Q: What does DFT-LDA give for AlIn3PAsSb2 (Amm2, orthorhombic) (remark: doubtful: it includes the strain energy of another functional's geometry)?
A: The enthalpy of mixing ΔH_mix from the Amm2 end members Al4PAsSb2 and In4PAsSb2 is 13.85 meV/atom.